First-principles data

| Formula | Symmetry | Method | Result |
|---|---|---|---|
| Bi3 Cl4 O4 Sm1(101) slab | #99 | DFT (r2SCAN) | surface energy γ 0.61 J/m^2 |
| Fe1 Ge1 Mn2(110) slab | #216 | DFT (r2SCAN) | E_vac − E_F 4.45 eV |